According to ωB97M-V//r²SCAN+rVV10, HfCl4 adsorbed on a full inhibitor layer of bis(dimethylamino)dimethylsilane (bound by SiMe2(NMe2)2 + H* → SiC4H12N* + C2H7N; 2.1 per nm²), less one molecule per cell, on amorphous SiO₂ with 4.1 OH/nm² (1.45 nm² cell) (remark: not checked against measurements; one patch of a glass that a learned potential made; the reference layer relaxed to a lower form; the slab has a lower form) has a molecular adsorption energy (negative if bound) of -1.40 eV. At the r²SCAN+rVV10 level, (ethylcyclopentadienyl)(pyrrolyl)ruthenium adsorbed on a full inhibitor layer of (dimethylamino)trimethylsilane (bound by SiMe3(NMe2) → SiC5H14N* + ½ H2; 1.9 per nm²), less one molecule per cell, on bare (0001) face of ruthenium (1.57 nm² cell) (remark: not checked against measurements) shows a molecular adsorption energy (negative if bound) of -2.25 eV. According to r²SCAN+rVV10, RuO4 adsorbed on a full inhibitor layer of butanoic acid (bound by nPrCOOH + NH2* → C4H7O2* + NH3; 4.3 per nm²) on NH₂/NH-terminated amorphous Si₃N₄ (4.3 NH₂/nm², 4.3 NH/nm²) (1.16 nm² cell) (remark: not checked against measurements; one patch of a glass that a learned potential made; the slab has a lower form) has a molecular adsorption energy (negative if bound) of -0.59 eV. According to optB88-vdW//r²SCAN+rVV10, HfCl4 adsorbed on a full inhibitor layer of CF3COOH (bound by CF3COOH → C2OF3* + O* + ½ H2; 3.4 per nm²), less one molecule per cell, on bare (110) face of tungsten (1.48 nm² cell) (remark: not checked against measurements) has a molecular adsorption energy (negative if bound) of -1.23 eV.